First-principles data

SCAN predicts that Nb₅Mo₃ (P4/mmm, #123) (under 20 GPa) (remark: doubtful: the k-mesh, or the interpolation on it, may be too coarse) has an average DOS within approximately ±0.2 eV of the Fermi level of 0.674 states/eV per atom.
DFT (r2SCAN) gives CaCuO2 (Cmmm) (-3% biaxial strain in the (010) plane) an average DOS within approximately ±0.2 eV of the Fermi level of 0.271 states/eV per atom, an energy relative to the unstrained structure of 20.12 meV/atom and an average in-plane stress (tensile positive) of -9.688 GPa.
DFT (r2SCAN) predicts that Cs₂YInI₆ (P4/mmm, #123) has an average DOS within approximately ±0.2 eV of the Fermi level of 0.103 states/eV per atom.
DFT (r2SCAN) gives V3Al2C2N3 (R3m) an average DOS within approximately ±0.2 eV of the Fermi level of 0.376 states/eV per atom.
SCAN gives KNbS₃ (Pm3̄m, #221) an average DOS within approximately ±0.2 eV of the Fermi level of 0.380 states/eV per atom.
vdW-DF3-opt2 gives Al₄N₂PAs (R3m, #160) (ε_biax = +3.6% in the (112̄0) plane) an average DOS within approximately ±0.2 eV of the Fermi level of 0.118 states/eV per atom.
PBEsol+SOC gives UNi₂P₂ (I4/mmm, #139) (uniaxial [110] strain of +1.5%) an average DOS within approximately ±0.2 eV of the Fermi level of 1.339 states/eV per atom, a maximum site-projected spin moment of 1.228 Bohr magnetons and a maximum absolute m_orb over all atomic sites of 1.471 Bohr magnetons.
MS1 predicts that URhGa₅ (P4/mmm, #123) (uniaxial [100] strain of +2.4%) has an average DOS within approximately ±0.2 eV of the Fermi level of 0.587 states/eV per atom.
HISS predicts that MnPtCu₂ (P4/mmm, #123) (under 5 GPa) has an average DOS within approximately ±0.2 eV of the Fermi level of 0.148 states/eV per atom, a spin polarization near E_F of -3.94 % and a maximum site-projected spin moment of 4.396 Bohr magnetons.
DFT-PBEsol gives ordered Y₂LiIn₀.₅Ga₀.₅ (R3̄m, #166) an average DOS within approximately ±0.2 eV of the Fermi level of 0.796 states/eV per atom.
vdW-DF3-opt1 predicts that Ag₂AuIn₄ (C2/m, #12) has an average DOS within approximately ±0.2 eV of the Fermi level of 0.410 states/eV per atom.
DFT-PBEsol gives MnRhSi₂ (P2₁, #4) (in the unit cell of MnCoSi₂) an average DOS within approximately ±0.2 eV of the Fermi level of 0.620 states/eV per atom.
hybrid DFT (HSE06) predicts that Cu₂ZnGaTe₄ (I4̄, #82) (uniaxial [100] strain of -0.5%) has an average DOS within approximately ±0.2 eV of the Fermi level of 0.397 states/eV per atom, an energy relative to the unstrained structure of 0.057 meV/atom and a uniaxial normal stress (compression negative) of -0.196 GPa.
DFT-PBEsol predicts that V₃Mo₂Cr₄ (P3̄m1, #164) (under 15 GPa) has an average DOS within approximately ±0.2 eV of the Fermi level of 0.543 states/eV per atom.
rVV10 predicts that Ca₂LaInSi (I4mm, #107) (ε_biax = -1.5% in the (001) plane) has an average DOS within approximately ±0.2 eV of the Fermi level of 1.008 states/eV per atom, an energy relative to the unstrained structure of 3.080 meV/atom and an average in-plane stress (tensile positive) of -1.142 GPa.
hybrid DFT (HSE06) gives Pt2Ge3Se5 (R-3m) (remark: doubtful) an average DOS within approximately ±0.2 eV of the Fermi level of 0.360 states/eV per atom.
DFT (r2SCAN) predicts that TiMnFePt (F4̄3m, #216) (ε_biax = +2.25% in the (001) plane) (remark: doubtful) has an average DOS within approximately ±0.2 eV of the Fermi level of 0.549 states/eV per atom, a Fermi velocity averaged over the Fermi surface of 2.901 10⁵ m/s, a spin polarization near E_F of -16.63 %, a maximum site-projected spin moment of 3.776 Bohr magnetons, a μ_orb of the most magnetic element of 0.027 Bohr magnetons and an energy relative to the unstrained structure of 7.327 meV/atom.
DFT (LDA) predicts that La₂RuAlO₆ (R3̄, #148) has an average DOS within approximately ±0.2 eV of the Fermi level of 0.504 states/eV per atom, a spin polarization near E_F of -69.67 % and a maximum site-projected spin moment of 0.613 Bohr magnetons.
DFT (r2SCAN) predicts that Mo3Co4Sn2 (P-3m1) has an average DOS within approximately ±0.2 eV of the Fermi level of 0.568 states/eV per atom, a spin polarization near E_F of 26.64 % and a maximum site-projected spin moment of 1.671 Bohr magnetons.
LDA (VWN) gives ZrTi2MoZn2 (Cmmm) an average DOS within approximately ±0.2 eV of the Fermi level of 0.896 states/eV per atom.
vdW-DF3-opt1 predicts that PtCu (C2/m, #12) has an average DOS within approximately ±0.2 eV of the Fermi level of 0.627 states/eV per atom and a Fermi velocity averaged over the Fermi surface of 4.086 10⁵ m/s.
hybrid DFT (HSE06) predicts that Ti₃Sn (Pm3̄m, #221) (+2.4% biaxial (110) strain at constant perpendicular cell length) has an average DOS within approximately ±0.2 eV of the Fermi level of 0.871 states/eV per atom, a Fermi velocity averaged over the Fermi surface of 2.268 10⁵ m/s, an energy relative to the unstrained structure of 18.73 meV/atom and an average in-plane stress (tensile positive) of 6.523 GPa.
DFT-PBEsol predicts that Ti₄MoN₅ (I4/mmm, #139) has an average DOS within approximately ±0.2 eV of the Fermi level of 0.432 states/eV per atom.
WC gives Ni₆CuCo (P4/mmm, #123) an average DOS within approximately ±0.2 eV of the Fermi level of 1.072 states/eV per atom, a spin polarization near E_F of -70.02 % and a maximum site-projected spin moment of 1.847 Bohr magnetons.